Simulation summary

According to r²SCAN, Ag9ZnAl2 (space group P4/mmm) has a density of states at the Fermi level of 0.28 per eV per atom.
According to r²SCAN, CrFeGaC (space group P-3m1) has a density of states at the Fermi level of 0.14 per eV per atom.
At the r²SCAN level, Ti6CN2 (space group P42/mnm) shows a density of states at the Fermi level of 0.47 per eV per atom.
At the r²SCAN level, La5RuIr2 (space group Cm) shows a density of states at the Fermi level of 0.50 per eV per atom.